With LDA, we obtain for a neutral In self-interstitial in In5NAs4 (Cm, No. 8) (supercell size: 30 atoms, reference: pure elements) (remark: doubtful: it includes the strain energy of another functional's geometry) a formation energy of -0.7 eV. Calculations on a neutral O-site vacancy (next to 4 Mg) in ordered Mg0.5Zn0.5O (P3m1, No. 156) (supercell size: 32 atoms, reference: pure elements) with SevenNet-0+D3(BJ) (machine-learned potential) yield a formation energy of 6.7 eV. With LDA, we obtain for a neutral Se-on-S antisite (next to 3 Zr) in ZrPtS2Se2 (P3m1, No. 156) (supercell size: 24 atoms, reference: pure elements) (remark: doubtful: it includes the strain energy of another functional's geometry) a formation energy of 0.6 eV. Calculations on a neutral As-site vacancy in CaBe2As2 (P-3m1, No. 164) (supercell size: 45 atoms, reference: pure elements) with PBE yield a formation energy of 3.6 eV. Calculations on neutral H in an interstitial position in tungsten disulphide (P63/mmc, No. 194) (sulfur-rich, 24 atoms/cell) with PBE (remark: doubtful: it includes the strain energy of another functional's geometry) yield a formation energy of 1.8 eV. With PBE, we obtain for a neutral Ga-site vacancy in gallium(III) nitride (36-atom supercell at +4.5% equibiaxial strain parallel to (0001), N-rich growth conditions) a formation energy of 5.7 eV. Calculations on a neutral Nb-on-Zr antisite (next to 6 N) in Zr2Nb3CN4 (Cm, No. 8) (supercell size: 30 atoms, reference: pure elements) with PBEsol yield a formation energy of 1.6 eV. Calculations on a neutral N-site vacancy (site 4 of 8) in ordered Ge1.5Si1.5N4 (Pm, No. 6) (supercell size: 28 atoms, reference: pure elements) with SevenNet-0 (machine-learned potential) yield a formation energy of 2.0 eV. Calculations on a neutral O-site vacancy (6-fold site) in hexagonal lanthana (oxygen-rich, 30 atoms/cell) with PBE (remark: doubtful: it includes the strain energy of another functional's geometry) yield a formation energy of 6.6 eV. Calculations on a neutral Sn vacancy (site 2 of 2) in Sn2Si4C5Ge (P3m1) (36-atom cell, from the pure elements) with PBEsol yield a formation energy of 3.5 eV. Calculations on a neutral Se-on-S antisite in Al4Te2SeS (P3m1) (32-atom cell, from the pure elements) with PBE+D3 (remark: doubtful: it includes the strain energy of another functional's geometry) yield a formation energy of 0.3 eV. With PBEsol, we obtain for a neutral Cu-site vacancy in ordered CuIn0.5Al0.5O2 (P-3m1, No. 164) (supercell size: 32 atoms, reference: pure elements) a formation energy of 1.2 eV.